Computed values

[HSE06-D3(BJ)//r2SCAN+rVV10] otherwise clean Ge(001)-2×1, reaction SiH2Cl* → SiHCl* + H* (decomposition of an adsorbed fragment; the group's H moves to a surface Ge atom that is three or more bonds from its site, and its Si atom bonds to a surface Ge atom that is two bonds from its site) at the two atoms of one dimer (Ge-SiH2Cl and Ge-Cl), 2.56 nm² cell (remark: r2SCAN+rVV10 missed its lab check on barriers; a higher saddle may lie on the way; a state with two lone dangling bonds may have a lower, spin-polarized form; other bonds change too; the reference surface relaxed to a lower form): Ea = 1.44 eV, activation energy of the reverse reaction = 0.94 eV
[LDA] perovskite CaTiO₃ with 1 Mg and 1 W both substituting for Ti per 8 formula units, stress-free P1 cell, most stable ordering found, pseudocubic frame with a ≤ b ≤ c (remark: not checked against measurements; the cell is polar, so this may be a frozen ferroelectric's response; includes local shifts around the defects): P_ionic from formal oxidation states = 2.6 μC/cm²
[HSE06] bixbyite In₂O₃ [Ia3̄], carbon on the oxygen site, charge +3, spin 1/2, about C1 symmetry, nucleus: In with 5 O at 2.09 to 2.18 Å, 4.19 Å from the atom with the most spin (remark: this charge is never the stable one): NQCC of ¹¹⁵In = 322 MHz, asymmetry parameter of the electric-field-gradient (EFG) tensor = 0.17, local spin population from Voronoi analysis = 0.017 electrons, s-projected spin magnetization within the atom's PAW sphere = 0.002 electrons, local p-channel spin population (PAW-sphere projection) = 0.001 electrons, d-orbital spin population in the atom's PAW sphere = 0.001 electrons
[rev-vdW-DF2] zincblende ZnS(110) surface with one H₂S adsorbed per surface Zn atom and 1/3 of the molecules dissociated to SH + H, band of the free S-H stretch of weakly hydrogen-bonded SH2 bonded to Zn (one mode per cell) at the reacting site after the step S-H* + HfCl4 → S-HfCl3* + HCl, cell covering 1.2 square nanometres (remark: the product may have lower forms): average bond length for the stretching mode = 1.359 Å
[HISS] Zn_Hf near the a-HfO₂/a-InGaZn₄O₇ interface, at a depth of 1.0 Å in amorphous HfO₂ from interface 2, 7-fold coordinated by O (remark: one site in one model; includes a wider rearrangement of the stack; involves a charge at which the stack's own anions bond to each other; the same calculation in HSE06 missed its lab check): effective Hubbard correlation energy U of the defect at charge 0 = 0.99 eV
[PBEsol] single Al adatom on monolayer WS₂ under 3% of biaxial tension (remark: the same calculation in r2SCAN+rVV10 missed its lab check on barriers): lowest hopping diffusion barrier = 0.301 eV
[transition-state theory on r2SCAN+rVV10] amorphous Zn2SiO4, reaction Zn-O + H2 → Zn-H + H-O of one molecule with one Zn-O bond, at one 2.01 Å bond picked for a low product, with the attacked Zn bonded to 5 O, and the leaving O to 1 Si and 2 Zn at angles of 95° and 140° to the bond (remark: not checked against measurements; a learned potential made the glass; other bonds change too; the search is unsure in glasses with a metal; reducing the cations instead may be far more favourable; no tunnelling or back reaction): log10 of the rate constant in s⁻¹ from the pre-reaction complex at 400 °C = 3.3, decadic logarithm of the rate in s⁻¹, normalised per bond, with the dissolved molecules in equilibrium with 1 bar of gas at 400 °C = -1.6, log10 of the rate constant in s⁻¹ from the pre-reaction complex at 900 °C = 6.7, decadic logarithm of the rate in s⁻¹, normalised per bond, with the dissolved molecules in equilibrium with 1 bar of gas at 900 °C = 1.9
[r2SCAN] InAlP₂ (P-4m2) with S replacing 1.56% of the P atoms, i.e. 3.4×10²⁰ S atoms per cm³, ordered alloy, periodic dopants in charge state q = 0, undoped lattice parameters from r2SCAN, w/o SOC (remark: not checked against measurements): doped-to-undoped band velocity ratio at the Fermi surface, corrected for supercell band folding = 0.98, unfolded spectral weight at the Fermi wave vector kF = 89 %, proportion of the band's wavefunction weight on S sites at E = EF = 3.1 %, wavefunction weight of the undoped band on the replaced atom at kF = 0.6 %
[HSE06] β-Ga₂O₃ [C2/m], titanium on the gallium site neighboring lithium on the gallium site, ground-state structure at each charge state q (remark: the supercell may bias an open shell's anisotropy; not checked against measurements): change in defect formation energy at -1.5% volumetric strain under hydrostatic deformation, charge state 0 = 45 meV, change in defect formation energy at +1.5% volumetric strain under hydrostatic deformation, charge state 0 = -52 meV, change in defect formation energy at -2% biaxial strain in the (001) plane for charge state 0 = 95 meV, change in defect formation energy at +2% biaxial strain in the (001) plane for charge state 0 = -170 meV, strain-induced shift in formation energy for charge state q = 0, uniaxial stress along [100], ε = -1% = 44 meV, strain-induced shift in formation energy for charge state q = 0, uniaxial stress along [100], ε = +1% = -46 meV
[LAK on r2SCAN geometries] amorphous oxide of In and Zn in the atomic ratio 5:1, O atom (bonded to 2 In and 2 Zn; 3.59 Å from the defect) at interstitial H (charge +1; as a hydroxyl; nearest metals Zn at 2.5 Å, In at 2.6 Å, In at 2.7 Å, In at 2.9 Å and In at 3.1 Å) (remark: such values missed their lab check; a learned potential made the glass): electric quadrupole coupling constant C_Q of the O-17 nucleus = 2.37 MHz
[r2SCAN] a-InGaZnO (In:Ga:Zn = 3:2:1), In atom (bonded to 6 O at 2.07 to 2.50 Å), defect-free, melt-quenched sample 6 (remark: such values missed their lab check, which had only other elements; a learned potential made the glass): ¹¹⁵In quadrupolar coupling constant C_Q = -254 MHz, EFG tensor asymmetry = 0.55
[rev-vdW-DF2] bond-breaking step that turns adsorbed CH₃CHCH into adsorbed CH₃CCH plus hydrogen adatom on Si/Ti-terminated Ti₅Si₃(0001) (remark: this method missed its lab check; the program warned about an electronic state; no saddle, as the path falls straight to the products): Ea along the proposed path (from the adsorbed reactant) = 0.00 eV
[optB88-vdW on rev-vdW-DF2 geometries] bare RuAl(110), ordered monolayer of the amine C12H27N (R-NH2 → RNH2*, R = dodecyl), 3.99 molecules per nm², 1 per cell (remark: not checked against measurements; r2SCAN+rVV10's magnetism here may be an artefact): ΔE_rxn per molecule (vs uncoated surface + gas, negative if favourable) = -2.37 eV
[r2SCAN+rVV10] clean Ir(111), gain peak (mostly the umbrella of CH3 bonded to C) in the infrared difference spectrum (after less before, reacting groups only, field normal to the surface, 20 cm-1 line width) of the step ZnEt2 → ZnEt* + Et*, cell covering 1.0 square nanometres (remark: not checked against measurements; noisy force constants; the product may have lower forms): IR intensity gained per cell (single-line equivalent at equal height) = 2.5 km/mol
[HSE06] alpha-Al2O3 [R-3c], Ge on Al's site next to Mg on Al's site, in its lowest form at each charge (remark: the pair may not be bound; not checked against measurements): relaxation volume (charge state -2, electron reservoir at the VBM) = 17.5 Å3, charge-state -2 relaxation volume, Fermi level pinned to the conduction band edge = 1.1 Å3, change in formation energy per unit tensile biaxial strain in the (001) plane for charge state -2 with the Fermi level at the valence band maximum = -702 meV/%, strain derivative of the defect formation energy for uniaxial stress along [100] (tensile strain positive), charge state -2, EF at the VBM, minimum over defect orientations = -271 meV/%, max. dE_f/dε over orientations (uniaxial stress ∥ [100], tensile ε > 0, q = -2, EF = E_VBM) = -230 meV/%
[G₀W₀@r2SCAN + r2SCAN relaxation energies] Hf1 O4 Zr1 [Cmmm], selenium on the oxygen site, occupying the 4j lattice site, whose first shell has 2 hafnium and 1 zirconium atoms at 2.10 Å on average (remark: the host's gap may be too narrow; not converged with the cell's size; not checked against measurements): transition level (4+/0) above Ev = 2.16 eV